Formula & Symmetry & System & Functional & Remark & Energy of the overall reaction per atom removed [eV] \\
\hline
bulk solid AlF$_{3}$ & R-3c & etch reaction AlF3(s) + N2H4(g) → AlF3(N2H4)(g) & r²SCAN+rVV10 & - & 1.51 \\
β-phase ZrF$_{4}$(100) with a single added ZrF$_{4}$ unit & - & reaction Zr* + 4 F* + HCl(g) → ZrF3Cl(g) + HF(g) at the added Zr atom (originally bonded to 6 F), cell area 1.54 nm² & rev-vdW-DF2//r²SCAN+rVV10 & r2SCAN+rVV10 missed its lab check on which materials etch & 1.57 \\
bare α-Al2O3(0001) & - & reaction Al* + 3 CF3COOH(g) → Al vacancy holding 3 H + Al(CF3COO)3(g) at a top Al atom (originally bonded to 3 O), 1.37 nm² cell & rev-vdW-DF2//r²SCAN+rVV10 & r2SCAN+rVV10 missed its lab check on which materials etch & -1.79 \\
fluorinated wurtzite ZnO(10-10), with 11.9 F per nm² & - & reaction Zn* + 2 F* + 2 CH3OH(g) → Zn vacancy + Zn(OCH3)2(g) + 2 HF(g) at a top Zn atom (originally bonded to 4 F and 1 O), 1.34 nm² cell & HSE06-D3(BJ)//r²SCAN+rVV10 & r2SCAN+rVV10 missed its lab check on which materials etch; the surface is metastable, as it has a lower form & 3.36 \\